Calculated properties

Crystal, Space group, Functional, Result
Cr₃RuRh₂, #123, r²SCAN, plasma frequency 4.80 eV; rms Fermi velocity 3.24 ×10⁵ m/s; resistivity times mean free path 7.76 ×10⁻¹⁶ Ω m²; lowest plasma frequency 4.44 eV; highest plasma frequency 4.97 eV; resistivity times mean free path along best axis 7.28 ×10⁻¹⁶ Ω m²
Pd₈GeAs₂, #12, r²SCAN, plasma frequency 4.22 eV; rms Fermi velocity 5.39 ×10⁵ m/s; resistivity times mean free path 15.7 ×10⁻¹⁶ Ω m²; lowest plasma frequency 3.43 eV; highest plasma frequency 4.69 eV; resistivity times mean free path along best axis 13.9 ×10⁻¹⁶ Ω m²
Ca₆Ag₂S, #14, r²SCAN, plasma frequency 2.42 eV; rms Fermi velocity 3.16 ×10⁵ m/s; resistivity times mean free path 28.5 ×10⁻¹⁶ Ω m²; lowest plasma frequency 2.17 eV; highest plasma frequency 2.69 eV; resistivity times mean free path along best axis 23.9 ×10⁻¹⁶ Ω m²
VFePd₂, #123, r²SCAN, plasma frequency 3.58 eV; rms Fermi velocity 3.44 ×10⁵ m/s; resistivity times mean free path 16.1 ×10⁻¹⁶ Ω m²; lowest plasma frequency 3.39 eV; highest plasma frequency 3.95 eV; resistivity times mean free path along best axis 13.3 ×10⁻¹⁶ Ω m²
Y₁₂Co₆Al, #204, r²SCAN, plasma frequency 1.29 eV; rms Fermi velocity 1.47 ×10⁵ m/s; resistivity times mean free path 47.7 ×10⁻¹⁶ Ω m²; spin polarisation of current -24 %
AlGeTe₃, #36, r²SCAN+rVV10, plasma frequency 2.10 eV; rms Fermi velocity 3.20 ×10⁵ m/s; resistivity times mean free path 40.1 ×10⁻¹⁶ Ω m²; lowest plasma frequency 1.48 eV; highest plasma frequency 2.60 eV; resistivity times mean free path along best axis 26.3 ×10⁻¹⁶ Ω m²
CuCoTiS4, Imma, r²SCAN, plasma frequency 0.46 eV; rms Fermi velocity 2.29 ×10⁵ m/s; resistivity times mean free path 574 ×10⁻¹⁶ Ω m²; lowest plasma frequency 0.25 eV; highest plasma frequency 0.66 eV; resistivity times mean free path along best axis 298 ×10⁻¹⁶ Ω m²
Ca₂Ag₂Sn, #15, r²SCAN, plasma frequency 2.16 eV; rms Fermi velocity 4.35 ×10⁵ m/s; resistivity times mean free path 49.4 ×10⁻¹⁶ Ω m²; lowest plasma frequency 1.86 eV; highest plasma frequency 2.51 eV; resistivity times mean free path along best axis 39.6 ×10⁻¹⁶ Ω m²
TiVRuAl, #216, r²SCAN, plasma frequency 3.55 eV; rms Fermi velocity 3.03 ×10⁵ m/s; resistivity times mean free path 12.1 ×10⁻¹⁶ Ω m²; spin polarisation of current 37 %
Y₃GaS, #63, r²SCAN+rVV10, plasma frequency 2.47 eV; rms Fermi velocity 3.20 ×10⁵ m/s; resistivity times mean free path 28.9 ×10⁻¹⁶ Ω m²; lowest plasma frequency 1.64 eV; highest plasma frequency 3.56 eV; resistivity times mean free path along best axis 16.0 ×10⁻¹⁶ Ω m²
ZrTi₂AgC, #123, r²SCAN, plasma frequency 3.11 eV; rms Fermi velocity 3.36 ×10⁵ m/s; resistivity times mean free path 18.0 ×10⁻¹⁶ Ω m²; lowest plasma frequency 3.03 eV; highest plasma frequency 3.26 eV; resistivity times mean free path along best axis 17.5 ×10⁻¹⁶ Ω m²
YAgBi₂, #129, r²SCAN+rVV10, plasma frequency 4.72 eV; rms Fermi velocity 8.83 ×10⁵ m/s; resistivity times mean free path 22.1 ×10⁻¹⁶ Ω m²; lowest plasma frequency 2.92 eV; highest plasma frequency 5.40 eV; resistivity times mean free path along best axis 18.1 ×10⁻¹⁶ Ω m²